At the LDA on r2SCAN+rVV10 geometries level, an unsupported (100) nanosheet comprising 3 cationic layers of t-ZrO₂ (P42/nmc) (pristine surface, indexed using lattice parameters 3.6, 3.6 and 5.2 Å) (remark: not checked against measurements; the film left that phase as it relaxed, and what it became depends on the search) shows a surface excess energy per unit area relative to the parent crystal, averaged over both sides of 1.600 J/m^2, an E_rel (reference: bulk monoclinic P21/c) of 1300.4 meV per cation and a size of the vacuum-level shift from one face to the other of 0.08 eV. At the LDA on r2SCAN+rVV10 geometries level, a free-standing (101) film of 16 cation layers cut from polar orthorhombic (Pca21) Hf0.5Zr0.5O2 (polar axis c, Hf and Zr in alternate planes, bare) (remark: not checked against measurements; unsure, as the film's gap is nearly or fully closed in r2SCAN+rVV10; includes the effect of the field from its faces' net charge; it may have no barrier to the lower form; only metastable) shows a surface excess energy per unit area relative to the parent crystal, averaged over both sides of 2.307 J/m^2 and an E_rel (reference: bulk monoclinic P21/c) of 374.5 meV per cation. According to r2SCAN on r2SCAN+rVV10 geometries, a freestanding polar orthorhombic (Pmn2_1) HfO₂ (011) slab with 5 cation layers (indexed on a 3.4 × 5.1 × 3.8 Å cell, in-plane lattice relaxed, with areas as cut, bare, faces named by its polarization as cut) (remark: not checked against measurements; the film left that phase as it relaxed, and what it became depends on the search) has a surface excess energy per unit area relative to the parent crystal, averaged over both sides of 0.789 J/m^2, an E_rel (reference: bulk monoclinic P21/c) of 338.9 meV per cation and an E_vac(P+ face) − E_vac(P− face) of 0.00 eV.